Calculated properties

dissociation of adsorbed MoCl5 into adsorbed MoCl4 and Cl on C2H5-precovered Mo(110) (3.6 C2H5 per nm²), 1.12 nm² of surface per periodic cell by harmonic transition-state theory on rev-vdW-DF2 (remark: this method missed its lab check on clean surfaces' barriers; only an estimate, as no saddle converged; may be too fast, as any rise to the separated fragments isn't counted; further bonds break past the saddle) → log10 of the reactive sticking coefficient at 300 °C, neglecting site blocking by the layer 0.0
reaction Cu(hfac)2* → Cu(CF3C(O)CC(CF3)O)(hfac)* + H* on Al-terminated θ-CuAl2(001) precovered with 3.8 CH3 per nm², 1.83 nm² cell, hfac: hexafluoroacetylacetonate by harmonic transition-state theory on optB88-vdW//rev-vdW-DF2 (remark: the same calculation in rev-vdW-DF2 missed its lab check on clean surfaces' barriers; the surface itself rearranges; the search may have missed a lower arrangement of the layer; may be too fast, as any rise to the separated fragments isn't counted) → log10 of the reactive sticking coefficient at 300 °C, neglecting site blocking by the layer 0.0
reaction AlH3(N(CH3)3)* → AlH2(N(CH3)3)* + H* on Ir(111) precovered with 11.6 F per nm², 1.03 nm² of surface per periodic cell by harmonic transition-state theory on RPBE//rev-vdW-DF2 (remark: the saddle has no imaginary mode on a rigid slab; may be too fast, as any rise to the separated fragments isn't counted) → log10 of the reactive sticking coefficient at 300 °C, neglecting site blocking by the layer 0.0
reaction Ru(EtCp)(dmpd)* → Ru(CH3C(CH)CHC(CH2)CH3)(EtCp)* + H* on Ru(0001) precovered with 7.5 NH per nm², 1.59 nm² cell, dmpd: 2,4-dimethylpentadienyl by harmonic transition-state theory on RPBE//rev-vdW-DF2 (remark: any barrier to entering the layer is left out; may be too fast, as any rise to the separated fragments isn't counted) → log10 of the reactive sticking coefficient at 300 °C, neglecting site blocking by the layer -23.8
reaction RhCp(CO)2* → RhCp(CO)* + CO* on Rh(111) precovered with 1.3 (Cp) per nm², 1.57 nm² of surface per periodic cell by harmonic transition-state theory on optB88-vdW//rev-vdW-DF2 (remark: the same calculation in rev-vdW-DF2 missed its lab check on clean surfaces' barriers; may be too fast, as any rise to the separated fragments isn't counted) → log10 of the reactive sticking coefficient at 300 °C, neglecting site blocking by the layer 0.0
reaction MoH2Cp2* → MoHCp2* + H* on Si-terminated tetragonal MoSi2(112) precovered with 15.7 Si per nm², 1.65 nm² of surface per periodic cell by harmonic transition-state theory on rev-vdW-DF2 (remark: this method missed its lab check on clean surfaces' barriers; the barrier may be far too high, as the path may not begin at the reactant's lowest pose; the search may have missed a lower arrangement of the layer; the layer is metastable; may be too fast, as any rise to the separated fragments isn't counted) → log10 of the reaction probability per incident gas molecule at 300 °C -0.1